When a free-standing TiO₂(100) thin film (rutile, P42/mnm, 6 cation layers) (at -2% biaxial strain, bare) is calculated with PBEsol on r²SCAN+rVV10 geometries (remark: not checked against measurements; these methods wrongly put other TiO2 phases below rutile), the energy relative to the bulk rutile (P42/mnm) phase without strain is 247.2 meV per cation and the energy of the equally strained crystal that it was cut from relative to the bulk rutile (P42/mnm) phase without strain is 18.4 meV per cation.